Computed values

With LDA, we obtain for tetragonal Pt5NiZn4 (P4/mmm) an electronic DOS in a window of about ±0.2 eV centered on the Fermi energy of 0.585 states/eV per atom, a spin polarisation of the electronic states near the Fermi level of -31.63 % and a largest atomic spin magnetic moment of 0.495 Bohr magnetons.

With HSE06, we obtain for cubic ZnCdAl4O8 (F-43m) (under an applied pressure of 8 GPa) a computed direct band gap of 5.288 eV.